{"formula": "BaCu₂Ni", "sg": "R3̄m", "case": "(112̄0)-oriented surface, t_film = 6.2 Å", "xc": "DFT-HSE06", "work function Φ [eV]": 2.91}
{"formula": "Ba₃Bi₄In₂", "case": "slab cut parallel to the (010) plane, thickness t ≈ 7 Å (ordered-cell indices), Tl substitution at the outermost In sites", "xc": "DFT-HSE06", "remark": "doubtful: this k-mesh is coarse for a metal", "work function Φ [eV]": 3.35}
{"formula": "Y2FeNiGe4", "sg": "Amm2", "case": "(010) surface, 10.2 Å film", "xc": "DFT-r2SCAN", "remark": "doubtful: the cells may differ in a second way, such as a distortion that only some of them made, so their differences needn't come from the stated change", "work function Φ [eV]": 4.21}
{"formula": "Al₂AuCu₃", "sg": "I4₁/amd", "case": "(001)-oriented surface, t_film = 23.0 Å", "xc": "DFT-HSE06", "work function Φ [eV]": 4.57}
{"formula": "Pt₂Se₃Te", "case": "neutral Vac_Pt defect (next to 5 Se and 1 Te) in a sheet, 24-atom supercell", "xc": "HSE06+D3(BJ)", "remark": "doubtful", "work function Φ [eV]": 5.33}
{"formula": "NbO", "sg": "Pm3̄m", "case": "(110)-oriented surface, t_film = 9.9 Å", "xc": "DFT-PBEsol", "work function Φ [eV]": 3.21}
{"formula": "BaPdSn₃", "sg": "I4mm", "case": "(100)-oriented surface, t_film = 4.9 Å", "xc": "DFT-HSE06", "work function Φ [eV]": 3.83}
{"formula": "NbSe₅", "sg": "Cmcm", "case": "ultrathin sheet, 1 ML", "xc": "HSE06+D3(BJ)", "remark": "doubtful", "work function Φ [eV]": 4.33}
{"formula": "As₂BaCrCu", "sg": "I4̄m2", "case": "(100)-oriented surface, t_film = 6.1 Å", "xc": "MVS", "remark": "doubtful: the cells may differ in a second way, such as a distortion that only some of them made, so their differences needn't come from the stated change", "work function Φ [eV]": 3.33}
{"formula": "AuIn₄PdSr₂", "sg": "Amm2", "case": "(010)-oriented surface, t_film = 11.4 Å", "xc": "DFT-r2SCAN", "work function Φ [eV]": 3.56}
{"formula": "Au₂Ga₄Sc₃", "sg": "C2/m", "case": "(001)-oriented surface, t_film = 21.9 Å", "xc": "DFT-r2SCAN", "work function Φ [eV]": 4.12}
{"formula": "BaAg2Zn2", "sg": "I4/mmm", "case": "(100) surface, 4.7 Å film", "xc": "r2SCAN+SOC", "work function Φ [eV]": 3.16}
{"formula": "VRuCoGa", "sg": "F-43m", "case": "(110) surface, 6.2 Å film", "xc": "WC", "work function Φ [eV]": 4.63}
{"formula": "InPd₂Y₂", "case": "slab cut parallel to the (100) plane, ≈8 Å thick, Pd → Cu substitution at the outermost Pd sites", "xc": "DFT (LDA)", "work function Φ [eV]": 2.90}
{"formula": "PdAgSn4", "sg": "P4/mmm", "case": "(101) surface, 3.8 Å film", "xc": "DFT-HSE06", "work function Φ [eV]": 4.29}
{"formula": "Zr2RhAu6", "sg": "C2/m", "case": "(010) surface, 7.7 Å film", "xc": "DFT-r2SCAN", "work function Φ [eV]": 4.50}
{"formula": "Ga-III", "case": "(110)-oriented surface, t_film = 14.0 Å", "xc": "DFT-r2SCAN", "work function Φ [eV]": 4.38, "experiment": "Ga (Cmce): work function = 4.2 eV (metallic)"}
{"formula": "CGa₂Ta₄", "sg": "Pbam", "case": "(100)-oriented surface, t_film = 3.6 Å", "xc": "DFT-HSE06", "work function Φ [eV]": 4.10}
{"formula": "Co₂Ti₂Y", "sg": "I4/mmm", "case": "(100)-oriented surface, t_film = 12.3 Å", "xc": "HISS", "work function Φ [eV]": 3.46}
{"formula": "CSb₂Sc₂Y₂", "sg": "I4/mmm", "case": "(100)-oriented surface, t_film = 11.1 Å", "xc": "HSEsol", "work function Φ [eV]": 3.29}
{"formula": "La3ZnN", "case": "(11-20) film, about 11 Å thick (on the ordered crystal's own axes), with Lu for the outermost La", "xc": "HISS", "work function Φ [eV]": 2.59}
{"formula": "Ni3AuInBi", "sg": "P3m1", "case": "(11-20) surface, 6.6 Å film", "xc": "DFT-r2SCAN", "work function Φ [eV]": 4.47}
{"formula": "SrMg4Ga2", "sg": "Cmmm", "case": "(100) surface, 6.8 Å film", "xc": "DFT-HSE06", "work function Φ [eV]": 3.51}
{"formula": "AlC₂Hf₄Se", "sg": "P6̄m2", "case": "(112̄0)-oriented surface, t_film = 5.0 Å", "xc": "DFT-r2SCAN", "work function Φ [eV]": 3.64}
{"formula": "BiLu₂O₂", "sg": "I4/mmm", "case": "(101)-oriented surface, t_film = 10.9 Å", "xc": "DFT-r2SCAN", "remark": "doubtful", "work function Φ [eV]": 2.55}
{"formula": "SrPtZn", "sg": "P-62m", "case": "(10-10) surface, 12.5 Å film", "xc": "DFT-PBEsol", "work function Φ [eV]": 2.42}
{"formula": "CaCoNiSi₂", "sg": "I4̄m2", "case": "(100)-oriented surface, t_film = 3.9 Å", "xc": "DFT-r2SCAN", "work function Φ [eV]": 3.94}
{"formula": "Ag₈AuPt₂", "sg": "C2/m", "case": "(001)-oriented surface, t_film = 18.3 Å", "xc": "rMS-RPBEl", "work function Φ [eV]": 4.26}
{"formula": "MoNb₁₀", "sg": "C2/m", "case": "(001)-oriented surface, t_film = 18.5 Å", "xc": "DFT-HSE06", "work function Φ [eV]": 3.77}
{"formula": "Pt3GeBi5", "sg": "P31m", "case": "(10-10) surface, 22.7 Å film", "xc": "DFT-PBEsol", "work function Φ [eV]": 4.23}
{"formula": "Cu₂In₃Y₃", "sg": "P6̄2m", "case": "(101̄0)-oriented surface, t_film = 6.5 Å", "xc": "HSE03", "work function Φ [eV]": 3.33}
{"formula": "Rh₅TiZn₂", "sg": "I4/mmm", "case": "(100)-oriented surface, t_film = 5.9 Å", "xc": "DFT (LDA)", "work function Φ [eV]": 4.86}